Simulation summary

hybrid DFT (HSE06) run on ferroelectric orthorhombic hafnium oxide, Sr_Hf–N_O center, ground-state configuration in each charge state (remark: not checked against measurements) finished: change in formation energy at a hydrostatic volume change of -1.5% (charge -1, Fermi level at the valence band top) = 290 meV, change in formation energy at a hydrostatic volume change of +1.5% (charge -1, Fermi level at the valence band top) = -281 meV, change in formation energy at -2% biaxial strain in the (001) plane (charge -1, Fermi level at the valence band top) = 368 meV, change in formation energy at +2% biaxial strain in the (001) plane (charge -1, Fermi level at the valence band top) = -368 meV, change in formation energy at -1% strain under uniaxial stress along [100] (charge -1, Fermi level at the valence band top) = 74 meV, change in formation energy at +1% strain under uniaxial stress along [100] (charge -1, Fermi level at the valence band top) = -72 meV
hybrid DFT (HSE06) run on A-type lanthanum oxide, Co_La, overall spin moment 2 μB when the defect charge is -2, 1 μB when it is -3 (remark: it has rearranged away from the named sites; a lower electronic state was found; such values missed their lab check) finished: relaxation energy (charge -2, from the geometry of charge -3) = 1.10 eV, Huang Rhys factor (charge -2, from the geometry of charge -3) = 39, effective phonon energy (charge -2, along the -2/-3 configuration coordinate) = 23 meV, relaxation energy (charge -3, from the geometry of charge -2) = 1.02 eV, Huang Rhys factor (charge -3, from the geometry of charge -2) = 33, effective phonon energy (charge -3, along the -2/-3 configuration coordinate) = 25 meV
binary-encounter-Bethe (BEB) theory on G0W0 levels//ωB97X-D3(BJ) run on gaseous TaCl3I, name: trichloroiodotantalum (remark: not checked against measurements) finished: total electron-impact ionization cross section at 50 eV = 19.8 Å², total electron-impact ionization cross section at 70 eV = 20.2 Å², total electron-impact ionization cross section at 100 eV = 19.0 Å², total electron-impact ionization cross section at 200 eV = 14.4 Å², total electron-impact ionization cross section at 500 eV = 8.16 Å², total electron-impact ionization cross section at 1000 eV = 4.87 Å²
DFT (r2SCAN) run on alpha-quartz silica, Hf_Si–B_Si center, ground-state configuration in each charge state (remark: the supercell may bias an open shell's anisotropy; not checked against measurements) finished: lowest principal value of the elastic dipole (positive if it expands the crystal) (charge 0) = -3.8 eV, middle principal value of the elastic dipole (positive if it expands the crystal) (charge 0) = 2.6 eV, highest principal value of the elastic dipole (positive if it expands the crystal) (charge 0) = 6.4 eV
ωB97M-V/SMD//B3LYP-D4 run on oxidative attack of aqueous ClO⁻ on the Si–Ge bond of the Si(GeH3)3–GeH3 cluster model of SiGe, one-step oxidation pathway at c_etchant = 1 M, model with 3 additional explicit H₂O (remark: this method missed its lab check) finished: Gibbs energy of the reactant complex relative to the separated reactants (25 °C) = 26.1 kJ/mol, Gibbs energy of the transition state relative to the separated reactants (Si-O forms, Ge-O forms, Si-Ge breaks and O-Cl breaks, 25 °C) = 74.8 kJ/mol, Gibbs energy of the product complex relative to the separated reactants (25 °C) = -355.0 kJ/mol
DFT (r2SCAN) run on monoclinic gallium oxide, v_Ga–Zr_Ga center, ground-state configuration in each charge state (remark: the supercell may bias an open shell's anisotropy; not checked against measurements) finished: lowest principal value of the elastic dipole (positive if it expands the crystal) (charge 0) = 1.2 eV, middle principal value of the elastic dipole (positive if it expands the crystal) (charge 0) = 2.9 eV, highest principal value of the elastic dipole (positive if it expands the crystal) (charge 0) = 11.0 eV
ωB97X-D3(BJ) run on transition state for the gas-phase ligand-exchange reaction Pt(CH2CHCH2)2 + AlH3 → PtH(CH2CHCH2) + AlH2(CH2CHCH2), step 1 of 2 on the singlet surface finished: magnitude of the imaginary frequency = 171 cm-1, Pt-Al distance (additional bond between the two reactants) = 2.52 Å, Pt-Al Mayer bond order (additional bond between the two reactants) = 0.41, total Hirshfeld charge on the first reactant's atoms = 0.20 e
r²SCAN+rVV10 run on β-Si3N4(0001) with 6.0 NH2 and 6.0 NH per nm², reaction N-AlMeCl* + N2H4 → N-AlCl(NHNH2)* + CH4 (co-reactant's ligand exchange; following N-H* + AlMe2Cl → N-AlMeCl* + CH4; the grafted Al is bonded to one N and two NH2 of the surface), 1.50 nm² cell finished: H-C distance at the transition state (a bond that the reaction forms) = 1.43 Å, Al-N distance at the transition state (a bond that the reaction forms) = 1.99 Å, N-H distance at the transition state (a bond that the reaction breaks) = 1.29 Å, Al-C distance at the transition state (a bond that the reaction breaks) = 2.44 Å, lower bound on the transition state's imaginary frequency = 1221 cm-1